Sr3Hf3Sb2P4 [P-1], on the lattice of Ba3Hf3Sb2P4 by DFT (r2SCAN) => wavenumber of the lowest-lying optical phonon at the Brillouin zone centre (negative if imaginary) 54.17 cm-1
CsRbTeSe [P3m1] by DFT (r2SCAN) => ΔH_f -1.08 eV atom⁻¹
L12 NbZn3 [Pm-3m] by DFT (PBEsol) => electron-phonon coupling constant λ 0.174, electronic mean free path ℓ at 300 K 14.45 nm
Mg3InGaO6 [R3m] by SOGGA => one-third of the trace of the high-frequency dielectric tensor 3.623, mean long-wavelength refractive index 1.903, optical anisotropy Δn (n_e − n_o) -0.057
AlB3N3Sb [R3m], fixed AlB3N3As cell by DFT (PBEsol) => wavenumber of the lowest-lying optical phonon at the Brillouin zone centre (negative if imaginary) 47.39 cm-1
In4GaP4Bi [Imm2] by PET-MAD-S 1.6 (machine-learned potential) => ΔH_f -0.28 eV atom⁻¹
Cs2TiF6 [P-3m1], on the lattice of Cs2HfF6 by DFT (r2SCAN) => wavenumber of the lowest-lying optical phonon at the Brillouin zone centre (negative if imaginary) 47.75 cm-1, one-third of the trace of the high-frequency dielectric tensor 2.279, mean long-wavelength refractive index 1.510
wurtzite MnO by SCAN+rVV10 (remark: not the ground state) => near-Fermi-level density of states (DOS, window half-width ≈ 0.2 eV) 0.051 states/eV per atom, degree of spin polarisation around E_F 99.99 %, largest atomic spin magnetic moment 4.495 Bohr magnetons [expt.: MnO (Fm-3m): ordered moment = 5 μB (for Mn, neutron diffraction)]